| Compound | Case | Theory | Remark | Result |
|---|---|---|---|---|
| amorphous SiO2 film surface with an areal OH density of 4.1/nm² | reaction O-[C3H9Si]* + Cu(hfac)2 → O-Cu(hfac)* + [C3H9Si]hfac (Cu(hfac)2 = bis(hexafluoroacetylacetonato)copper) at a full inhibitor layer of (dimethylamino)trimethylsilane (bound by SiMe3(NMe2) + H* → SiC3H9* + C2H7N; 2.8 per nm²), less one molecule per cell,, cell footprint 1.45 nm², gas pressure set to 10 Pa | transition-state theory on rev-vdW-DF2//r²SCAN+rVV10 | not checked against measurements; from a constrained structure, not a true saddle; one patch of a glass that a learned potential made; the slab has a lower form; with estimated vibrations | common logarithm of the net per-site reaction rate in s⁻¹ at 150 °C, competition from other reactions ignored -21.1; common logarithm of the net per-site reaction rate in s⁻¹ at 250 °C, competition from other reactions ignored -17.6; common logarithm of the net per-site reaction rate in s⁻¹ at 350 °C, competition from other reactions ignored -15.1 |
| clean Ru(0001) | reaction C8H17S* → C8H16 + SH* at a full inhibitor layer of 1-octanethiol (bound by OctSH → C8H17S* + ½ H2; 5.7 per nm²), cell footprint 1.57 nm² | transition-state theory on rev-vdW-DF2//r²SCAN+rVV10 | r2SCAN+rVV10 missed its lab check on layers' densities and losses; the loss may only thin the layer; with estimated vibrations | common logarithm of the net per-site reaction rate in s⁻¹ at 150 °C, competition from other reactions ignored -7.7; common logarithm of the net per-site reaction rate in s⁻¹ at 250 °C, competition from other reactions ignored -2.7; common logarithm of the net per-site reaction rate in s⁻¹ at 350 °C, competition from other reactions ignored 0.6; common logarithm of the net per-site reaction rate in s⁻¹ at 450 °C, competition from other reactions ignored 2.8 |